First-principles data

We ran r2SCAN-L on gold tantalum niobium sulfide (Au6TaNbS8) (P-4m2) and found that its formation energy is -0.38 eV/atom.
We ran SCAN+rVV10 on Pb3S2Se (I4/mmm) and found that its formation energy is -0.60 eV/atom.
We ran optB88-vdW on SrLuCuSe3 (Cmcm) (remark: doubtful: it includes the strain energy of another functional's geometry) and found that its formation energy is -1.59 eV/atom.
When intermetallic Y2Rh2In (Immm) is calculated with DFT (PBEsol), the formation energy is -0.77 eV/atom.
We ran r2SCAN meta-GGA on Ag2ZnGeSeTe3 (Cm) and found that its formation energy is -0.23 eV/atom.
We ran r2SCAN+D3(BJ) on hafnium zirconium oxide (HfZrO) (P3m1) and found that its formation energy is -1.93 eV/atom.
When intermetallic Nb6Cd3Ag (Amm2) is calculated with PET-MAD-S 1.6 (machine-learned potential), the formation energy is 0.10 eV/atom.
We ran SOGGA on YSbO4 (I41/amd) (remark: doubtful: it includes the strain energy of another functional's geometry) and found that its formation energy is -2.27 eV/atom.
We ran HSE06 hybrid DFT on strontium lutetium antimonide (SrLuSb) (I4/mmm) and found that its formation energy is -0.89 eV/atom.
When antiperovskite Mg3NAs is calculated with HSE06 hybrid DFT (remark: doubtful: it includes the strain energy of another functional's geometry), the formation energy is -0.84 eV/atom.
We ran optPBE-vdW on intermetallic SrMg2In3Pd2 (Cm) and found that its formation energy is -0.51 eV/atom.
We ran r2SCAN meta-GGA on tantalum niobium molybdenum carbide (TaNbMo2C2) (P3m1) and found that its formation energy is -0.42 eV/atom.
We ran DFT-LDA on PtAg (Pmmn) and found that its formation energy is 0.01 eV/atom.
When barium calcium selenide (BaCaSe6) (Amm2) is calculated with PET-OMat-S+D3(BJ) (machine-learned potential), the formation energy is -0.88 eV/atom.
When ScInN2 (P4/nmm) is calculated with r2SCAN meta-GGA, the formation energy is -1.06 eV/atom.
When Mg2LiInSe4 (Cm) is calculated with HSE06 hybrid DFT, the formation energy is -1.20 eV/atom.
We ran PET-OMAD-S (machine-learned potential) on CdMgSi2P4 (I-4) and found that its formation energy is -0.31 eV/atom.
We ran DFT-LDA on NaCu3SSe (P3m1) and found that its formation energy is -0.33 eV/atom.
When HgCd3SSe3 (Pm) is calculated with WC (remark: doubtful: it includes the strain energy of another functional's geometry), the formation energy is -0.48 eV/atom.
When intermetallic Mn3Ir (Pm-3m) is calculated with DFT (PBEsol), the formation energy is -0.09 eV/atom.
When intermetallic ScPt2 (I4/mmm) is calculated with r2SCAN meta-GGA, the formation energy is -0.98 eV/atom.
When zirconium tantalum silicide (ZrTaSi) (P4/nmm) is calculated with SCAN, the formation energy is -0.74 eV/atom.
We ran HSE06 hybrid DFT on tantalum niobium silicide (TaNb2Si6) (C222) (remark: doubtful: it includes the strain energy of another functional's geometry) and found that its formation energy is -0.60 eV/atom.
When hafnium iridium silicide (HfIrSi2) (Pmn21) is calculated with PET-OMat-S (machine-learned potential), the formation energy is -0.66 eV/atom.
We ran DFT-LDA on RuNO2F6 (Cmmm) and found that its formation energy is -1.67 eV/atom.
We ran r2SCAN meta-GGA on magnesium cadmium zinc sulfide (MgCdZn2S4) (P-42m) and found that its formation energy is -1.10 eV/atom.
When Ti2CAs (P63/mmc) is calculated with HSE06 hybrid DFT (remark: doubtful: it includes the strain energy of another functional's geometry), the formation energy is -1.04 eV/atom.
When barium aluminum silicide (Ba2Al3Si) (P-6m2) is calculated with r2SCAN meta-GGA, the formation energy is -0.35 eV/atom.
We ran DFT (PBEsol) on barium strontium tantalum oxide (BaSrTa4O12) (P2/m) and found that its formation energy is -3.07 eV/atom.
We ran r2SCAN meta-GGA on HfPtGe2 (P4/nmm) and found that its formation energy is -0.55 eV/atom.
When magnesium cadmium phosphide (Mg2CdP2) (P3m1) is calculated with r2SCAN meta-GGA, the formation energy is -0.55 eV/atom.
We ran DFT (PBEsol) on potassium strontium mercury phosphide (KSrHgP) (F-43m) and found that its formation energy is -0.51 eV/atom.